Simulation summary

Formula	Symmetry	System	Functional	Remark	ΔEf [eV]
In2Ga2S2TeSe	P31m	neutral Ga vacancy (site 4 of 4), 24-atom cell, from the pure elements	PET-OMat-S (machine-learned potential)	doubtful: it includes the strain energy of another functional's geometry	2.2